Computed values

We ran ωB97X-D3(BJ) on the gas-phase ligand exchange Co(Me-amd)2 + SiH2Cl2 → Co(Me-amd)Cl + SiH2ClN(C(CH3)(NCH3))(CH3) (Me-amd: N,N'-dimethylacetamidinate) and found that its d(Co-N) for the reacting bond of reactant 1 is 2.03 Å, its Co-N Mayer BO (reacting bond, reactant 1) is 1.08, its atomic charge of Co in the first reactant from Hirshfeld population analysis is 0.37 e, its Si–Cl interatomic distance for the bond undergoing reaction in the second reactant is 2.04 Å, its Mayer bond index for the Si-Cl bond that reacts in the second reactant is 1.18 and its Hirshfeld (stockholder) charge of silicon in the second reactant is 0.35 e.